[DFT (PBEsol)] wurtzite Al₀.₇₅Sc₀.₂₅N doped with 4.17% Gd on the cation sites, relaxed lattice parameters and positions (zero stress), one Al₃₄Sc₁₂Gd₂N₄₈ SQS, no configurational averaging: static permittivity perpendicular to c (at fixed strain) = 10.01, static permittivity along c (at fixed strain) = 13.35
[r2SCAN meta-GGA] wurtzite GaN doped with 16.7% Sc on the cation sites, (0001) film, +2% biaxial strain, one Ga₄₀Sc₈N₄₈ SQS (remark: not checked against measurements): static permittivity perpendicular to c (at fixed strain) = 10.76, static permittivity along c (at fixed strain) = 12.54
[DFT (PBEsol)] GaN (wurtzite), O content 12.5% of anion sites, compensating cation vacancies 4.17% of cation sites, Ga₄₆N₄₂O₆ cell at its equilibrium lattice parameters (remark: not checked against measurements): static permittivity perpendicular to c (at fixed strain) = 9.76, static permittivity along c (at fixed strain) = 11.10
[DFT-LDA] wurtzite ZnO with Ga on 8.33% of the cation sites and compensating vacancies on 4.17% of the cation sites, stress-free, one quasi-random Zn42Ga4O48 cell (remark: not checked against measurements): static permittivity perpendicular to c (at fixed strain) = 9.28, static permittivity along c (at fixed strain) = 10.46
[DFT (PBEsol)] wurtzite Al0.67Sc0.33N with Zn on 8.33% of the cation sites and Ti on 8.33% of the cation sites, stress-free, one quasi-random Al24Sc16Ti4Zn4N48 cell: static permittivity perpendicular to c (at fixed strain) = 11.06, static permittivity along c (at fixed strain) = 18.16
[DFT (PBEsol)] phosphorus-substituted Al₀.₆₇Sc₀.₃₃N in the wurtzite structure at an anion-site concentration of 2.08%, relaxed lattice parameters and positions (zero stress), one Al₃₂Sc₁₆PN₄₇ SQS, no configurational averaging: static permittivity perpendicular to c (at fixed strain) = 10.24, static permittivity along c (at fixed strain) = 14.47
[HSE06 hybrid DFT] wurtzite Al0.75Sc0.25N with Si on 4.17% of the cation sites and C on 4.17% of the anion sites, stress-free, one quasi-random Al34Sc12Si2C2N46 cell: static permittivity perpendicular to c (at fixed strain) = 9.09, static permittivity along c (at fixed strain) = 12.40
[DFT (PBEsol)] wurtzite Ga₀.₇₅Sc₀.₂₅N doped with 25% Al on the cation sites, relaxed lattice parameters and positions (zero stress), one Ga₂₄Sc₁₂Al₁₂N₄₈ SQS, no configurational averaging (remark: not checked against measurements): static permittivity perpendicular to c (at fixed strain) = 10.50, static permittivity along c (at fixed strain) = 13.11
[DFT (PBEsol)] wurtzite AlN co-doped with Zn (8.33% of cation sites) and Si (8.33% of cation sites), (0001) film, +3% biaxial strain, one Al₄₀Zn₄Si₄N₄₈ SQS (remark: not checked against measurements): static permittivity perpendicular to c (at fixed strain) = 9.35, static permittivity along c (at fixed strain) = 11.03
[DFT (PBEsol)] wurtzite AlN with substitutional Mg (4.17% of cations) and substitutional O (4.17% of anions), relaxed lattice parameters and positions (zero stress), one Al₄₆Mg₂N₄₆O₂ SQS, no configurational averaging: static permittivity perpendicular to c (at fixed strain) = 8.21, static permittivity along c (at fixed strain) = 9.87
[DFT (PBEsol)] w-AlN, film orientation (0001), biaxial strain ε = 0% (remark: not checked against measurements): static permittivity perpendicular to c (at fixed strain) = 8.24, static permittivity along c (at fixed strain) = 9.80
[r²SCAN+rVV10] wurtzite Al0.67Sc0.33N with B on 16.7% of the cation sites, (0001) film at +2% biaxial strain, one quasi-random Al24Sc16B8N48 cell (remark: not checked against measurements): static permittivity perpendicular to c (at fixed strain) = 11.25, static permittivity along c (at fixed strain) = 18.02
[r²SCAN+rVV10] wurtzite GaN co-doped with Zn (16.7% of cation sites) and Hf (16.7% of cation sites), (0001) film, +2% biaxial strain, one Ga₃₂Zn₈Hf₈N₄₈ SQS (remark: not checked against measurements): static permittivity perpendicular to c (at fixed strain) = 11.30, static permittivity along c (at fixed strain) = 15.09
[DFT-LDA] wurtzite AlN doped with 8.33% Y on the cation sites, relaxed lattice parameters and positions (zero stress), one Al₄₄Y₄N₄₈ SQS, no configurational averaging: static permittivity perpendicular to c (at fixed strain) = 8.77, static permittivity along c (at fixed strain) = 10.69
[DFT (PBEsol)] wurtzite AlN with Zn on 8.33% of the cation sites and Hf on 8.33% of the cation sites, (0001) film at +3% biaxial strain, one quasi-random Al40Zn4Hf4N48 cell (remark: not checked against measurements): static permittivity perpendicular to c (at fixed strain) = 9.69, static permittivity along c (at fixed strain) = 13.44
[DFT (PBEsol)] wurtzite GaN with Sc on 33.3% of the cation sites, (0001) film at -2% biaxial strain, one quasi-random Ga32Sc16N48 cell (remark: not checked against measurements): static permittivity perpendicular to c (at fixed strain) = 10.94, static permittivity along c (at fixed strain) = 12.74
[DFT (PBEsol)] wurtzite Al₀.₇₅Sc₀.₂₅N doped with 8.33% Y on the cation sites, relaxed lattice parameters and positions (zero stress), one Al₃₂Sc₁₂Y₄N₄₈ SQS, no configurational averaging: static permittivity perpendicular to c (at fixed strain) = 10.27, static permittivity along c (at fixed strain) = 14.24
[HSE06 hybrid DFT] Ge-doped wurtzite Al₀.₆₇Sc₀.₃₃N with Ge on 18.8% of cation sites and charge-compensating vacancies on 6.25% of cation sites, relaxed lattice parameters and positions (zero stress), one Al₂₀Sc₁₆Ge₉N₄₈ SQS, no configurational averaging: static permittivity perpendicular to c (at fixed strain) = 9.85, static permittivity along c (at fixed strain) = 15.40
[DFT-LDA] wurtzite Ga₀.₇₅Sc₀.₂₅N doped with 8.33% La on the cation sites, relaxed lattice parameters and positions (zero stress), one Ga₃₂Sc₁₂La₄N₄₈ SQS, no configurational averaging (remark: not checked against measurements): static permittivity perpendicular to c (at fixed strain) = 12.33, static permittivity along c (at fixed strain) = 15.80
[r²SCAN+rVV10] wurtzite ZnO doped with 50% Mg on the cation sites, (0001) film, -3% biaxial strain, one Zn₂₄Mg₂₄O₄₈ SQS (remark: not checked against measurements): static permittivity perpendicular to c (at fixed strain) = 6.45, static permittivity along c (at fixed strain) = 7.05
[r2SCAN meta-GGA] wurtzite Ga₀.₇₅Sc₀.₂₅N doped with 16.7% Al on the cation sites, relaxed lattice parameters and positions (zero stress), one Ga₂₈Sc₁₂Al₈N₄₈ SQS, no configurational averaging (remark: not checked against measurements): static permittivity perpendicular to c (at fixed strain) = 10.15, static permittivity along c (at fixed strain) = 12.44
[DFT-LDA] wurtzite GaN co-doped with Mg (4.17% of cation sites) and Zr (4.17% of cation sites), relaxed lattice parameters and positions (zero stress), one Ga₄₄Mg₂Zr₂N₄₈ SQS, no configurational averaging (remark: not checked against measurements): static permittivity perpendicular to c (at fixed strain) = 10.01, static permittivity along c (at fixed strain) = 11.33
[HSE06 hybrid DFT] vacancy-compensated Li-doped wurtzite ZnO (Li on 8.33% of cation sites, vacancies on 4.17% of O sites), relaxed lattice parameters and positions (zero stress), one Zn₄₄Li₄O₄₆ SQS, no configurational averaging (remark: not checked against measurements): static permittivity perpendicular to c (at fixed strain) = 7.74, static permittivity along c (at fixed strain) = 8.57
[r²SCAN+rVV10] wurtzite AlN with Mg on 8.33% of the cation sites and Sn on 8.33% of the cation sites, stress-free, one quasi-random Al40Mg4Sn4N48 cell: static permittivity perpendicular to c (at fixed strain) = 8.21, static permittivity along c (at fixed strain) = 9.93